Computed values

[HSE06] Al₅Y₃O₁₂ garnet, Se substituting for O: minimum Se–Al interatomic distance in charge state 0 = 2.19 Å, Se dopant offset from the lattice site at q = 0 = 0.32 Å